According to HSE06, a (100)-oriented surface of SrAuBi2 in P4/nmm, tetragonal (film 7.1 angstroms in thickness) (remark: doubtful: it includes the strain energy of another functional's geometry) has a surface energy σ of 0.46 J/m^2.
At the HSE06 level, a neutral Pt vacancy (12-fold site) in CoPt4Ni3Si4 in Pm (24-atom cell, from the pure elements) (remark: doubtful: it includes the strain energy of another functional's geometry) shows a formation energy of 1.64 eV.
At the PBEsol level, a (010)-oriented surface of Ta2WMo2 in Fmm2, orthorhombic (film 4.6 angstroms in thickness) shows a computed band-gap energy of 0.00 eV.
At the r2SCAN+SOC level, the neutral point defect Bi_{Ca} (site 2 of 2) in Ca2SnBiO6 in R3, rhombohedral (pure-element reservoirs, 30-atom supercell) shows a formation energy of 4.16 eV.